Simulation summary

PBEsol predicts that V$_{3}$NbRu$_{2}$ [P4/mmm] has a frequency of the lowest Γ-point optical mode (negative values denote imaginary frequencies) of 80.58 cm^-1.

HSE06 predicts that ScAgSe2 [P-3m1] (+1.5% biaxial strain in the (10-10) plane) has a lattice parameter c of 6.774 Å, a ρ of 5.785 g/cm^3, a mean NN distance of 2.748 Å, a smallest first-neighbour distance of silver of 2.843 Å, a first-shell Ag bond distance (max.) of 2.948 Å and a perpendicular strain ε$_{⊥}$ along the (10$\bar{1}$0) normal of -1.253 %. In experiments on unstrained ScAgSe2 (orthorhombic, AgErSe2 type, P212121), the density is 5.33 g/cm³ (X-ray density).

PET-MAD-S 1.6 (machine-learned potential) predicts that BaRh$_{2}$Ge$_{2}$ [I4/mmm] has a formation enthalpy of -0.84 eV atom⁻¹.

PBEsol predicts that Sb$_{2}$S$_{3}$ [R$\bar{3}$c] (at 0.5 GPa) (remark: doubtful: it relaxed to a cell whose proportions differ from the given one's by over 8%) has a CBM effective mass of 0.20 m₀.